Simulation summary

Li8GeO6 [P63cm], +0.5% uniaxial strain along [1-100] by HSE06@PBE -> computed minimum direct band gap 5.404 eV